According to PBE, FeNi₅O₆ (No. 12) ((001)-plane biaxial strain: +2%) (remark: not the ground state) has a lattice constant a of 15.89 Å, a b-axis lattice constant of 3.057 Å, a c lattice constant of 5.104 Å, a mass density of 6.333 g cm⁻³, a mean NN distance of 2.104 Å and a shortest center-to-vertex distance in the Fe coordination polyhedron of 2.081 Å.